First-principles data

Crystal & Space group & System & Functional & Remark & Result \\
\hline
WMo2 & C2/m & shear strain of +3.6% between the [010] and [001] directions & EAM (force field) & - & ΔE vs. the undeformed cell 8.964 meV/atom; τ 5.024 GPa \\
Cs3RbPt2Cl12 & P-4m2 & +6.75% shear strain between [001] and [100] & DFT-r2SCAN & - & ΔE vs. the undeformed cell 3.670 meV/atom; τ 0.582 GPa \\
LiMg2Pt & Fm-3m & +1% biaxial strain in the (001) plane, other dimensions held & PET-OMAD-S (machine-learned potential) & - & ΔE vs. the undeformed cell 1.511 meV/atom; average in-plane normal stress (+ tensile, − compressive) 1.477 GPa \\
CdZnS2 & P-4m2 & -1% [110] uniaxial strain & Stillinger-Weber (force field) & - & ΔE vs. the undeformed cell 0.529 meV/atom; uniaxial tensile stress (negative in compression) -0.759 GPa \\
NaLaTi2O6 & I-42m & -1.2% biaxial strain in the (001) plane & SevenNet-0 (machine-learned potential) & - & ΔE vs. the undeformed cell 2.958 meV/atom; average in-plane normal stress (+ tensile, − compressive) -3.364 GPa \\
CdHg2Zn2S5 & Imm2 & under biaxial strain of +0.75% in the (010) plane & PET-MAD-S 1.6 (machine-learned potential) & - & ΔE vs. the undeformed cell 0.772 meV/atom; average in-plane normal stress (+ tensile, − compressive) 0.707 GPa \\
MgPbZr2S6 & Pmm2 & under biaxial strain of +1% in the (100) plane & DFT-PBEsol & doubtful: the cells may differ in a second way, such as a distortion that only some of them made, so their differences needn't come from the stated change & ΔE vs. the undeformed cell 0.980 meV/atom; average in-plane normal stress (+ tensile, − compressive) 0.664 GPa \\
Ta2AsP & Imm2 & under biaxial strain of -0.75% in the (001) plane & PET-MAD-S 1.6 (machine-learned potential) & - & ΔE vs. the undeformed cell 1.857 meV/atom; average in-plane normal stress (+ tensile, − compressive) -2.533 GPa \\
Sn4S3SeTe4 & P3m1 & +3.6% shear strain between [11-20] and [1-100] & PBE+D3(BJ) & - & ΔE vs. the undeformed cell 1.572 meV/atom; τ 0.505 GPa \\
CdBiS2Cl & Pnma & under biaxial strain of -3% in the (100) plane & PET-OMat-S (machine-learned potential) & - & ΔE vs. the undeformed cell 7.175 meV/atom; average in-plane normal stress (+ tensile, − compressive) -1.648 GPa \\
W2MoSi6 & C222 & under biaxial strain of -2.4% in the (100) plane & DFT-r2SCAN & - & ΔE vs. the undeformed cell 28.03 meV/atom; average in-plane normal stress (+ tensile, − compressive) -14.72 GPa \\
SrAl4O7 & C2/c & -1.2% [100] uniaxial strain & rigid-ion Morse (force field) & - & ΔE vs. the undeformed cell 0.610 meV/atom; uniaxial tensile stress (negative in compression) -1.353 GPa \\
WMo & Cmmm & uniaxial [001] strain of +1.6%, laterally clamped & EAM (force field) & - & ΔE vs. the undeformed cell 6.016 meV/atom; uniaxial tensile stress (negative in compression) 7.482 GPa \\
wurtzite AlN & - & uniaxial [0001] strain of +2%, laterally clamped & PET-MAD-S 1.6 (machine-learned potential) & - & ΔE vs. the undeformed cell 4.652 meV/atom; uniaxial tensile stress (negative in compression) 7.102 GPa \\
GaAl4As5 & R3m & +2.4% uniaxial strain along [0001] & DFT (LDA) & - & ΔE vs. the undeformed cell 5.317 meV/atom; uniaxial tensile stress (negative in compression) 3.165 GPa \\
CsBrF & I4/mmm & under biaxial strain of +1.5% in the (001) plane & DFT-PBEsol & - & ΔE vs. the undeformed cell 0.939 meV/atom; average in-plane normal stress (+ tensile, − compressive) 0.455 GPa \\
cubic BaZrO3 & Pm-3m & +2.25% uniaxial strain along [001], other dimensions held & rigid-ion Morse (force field) & - & ΔE vs. the undeformed cell 7.965 meV/atom; uniaxial tensile stress (negative in compression) 7.315 GPa \\
Bi2Sb2Se3Te3 & R3m & uniaxial [11-20] strain of +2%, laterally clamped & PBE+D3(BJ) & - & ΔE vs. the undeformed cell 2.992 meV/atom; uniaxial tensile stress (negative in compression) 1.598 GPa \\
CaH2O2 & - & 2D sheet, in-plane strain: -1.5%, biaxial & PET-OMat-S (machine-learned potential) & - & ΔE vs. the undeformed cell 2.053 meV/atom; mean in-plane stress (σxx + σyy)/2 (negative in compression) -0.981 N/m \\
NaBaIn2GaP4 & P-42m & -1.5% [001] uniaxial strain & DFT-PBE & - & ΔE vs. the undeformed cell 0.693 meV/atom; uniaxial tensile stress (negative in compression) -0.478 GPa \\
HfZr6TiN8 & P2/m & +1.5% [010] uniaxial strain & SevenNet-l3i5 (machine-learned potential) & - & ΔE vs. the undeformed cell 2.372 meV/atom; uniaxial tensile stress (negative in compression) 4.233 GPa \\
H3TeCCl3 & P21/c & +2% [010] uniaxial strain & rev-vdW-DF2 & - & ΔE vs. the undeformed cell 0.086 meV/atom; uniaxial tensile stress (negative in compression) 0.172 GPa \\
GeSi3C4 & P3m1 & (0001)-plane biaxial strain: -1.5%, cell clamped out of plane & DFT-r2SCAN & - & ΔE vs. the undeformed cell 9.596 meV/atom; average in-plane normal stress (+ tensile, − compressive) -9.731 GPa \\
ZnTiCO & R3m & under biaxial strain of +1% in the (10-10) plane & DFT-PBE & - & ΔE vs. the undeformed cell 0.807 meV/atom; average in-plane normal stress (+ tensile, − compressive) 1.061 GPa \\
Fe7Co & P2/m & under biaxial strain of +1.6% in the (100) plane & MACE-MPA-0 (machine-learned potential) & - & ΔE vs. the undeformed cell 7.811 meV/atom; average in-plane normal stress (+ tensile, − compressive) 6.493 GPa \\
Li4Cl3Br & Cmmm & uniaxial [100] strain of -3%, laterally clamped & DFT-PBE & - & ΔE vs. the undeformed cell 3.974 meV/atom; uniaxial tensile stress (negative in compression) -2.021 GPa \\
MgZnO2 & P3m1 & +1.5% biaxial strain in the (0001) plane, other dimensions held & rigid-ion Morse (force field) & - & ΔE vs. the undeformed cell 5.059 meV/atom; average in-plane normal stress (+ tensile, − compressive) 4.403 GPa \\
Ge4Si & Imma & under biaxial strain of -2% in the (010) plane & DFT-PBEsol & - & ΔE vs. the undeformed cell 9.660 meV/atom; average in-plane normal stress (+ tensile, − compressive) -3.552 GPa \\
C54 TiSi2 & Fddd & +1% uniaxial strain along [001] & DFT-PBE & doubtful & ΔE vs. the undeformed cell 1.640 meV/atom \\
Ga5As2Sb3 & R3m & -1.5% [0001] uniaxial strain & DFT-PBE & - & ΔE vs. the undeformed cell 1.963 meV/atom; uniaxial tensile stress (negative in compression) -1.427 GPa \\
beta-BiI & - & under biaxial strain of +3.6% in the (100) plane & PBE+D3(BJ) & - & ΔE vs. the undeformed cell 9.293 meV/atom; average in-plane normal stress (+ tensile, − compressive) 1.000 GPa \\
Ti3MoSi8 & C222 & under biaxial strain of +1% in the (001) plane & CHGNet 0.3.0 (machine-learned potential) & - & ΔE vs. the undeformed cell 1.633 meV/atom; average in-plane normal stress (+ tensile, − compressive) 1.657 GPa \\